Calculations on NaLiAg2HfS4 [P-42m] (-2% isotropic strain within the (001) plane) with evGW0@r2SCAN yield a theoretical bandgap of 3.1 eV.

With r2SCAN, we obtain for ordered AlP0.5As0.375Sb0.125 [P3m1] a theoretical lowest direct band-gap energy E_dir of 0.949 eV.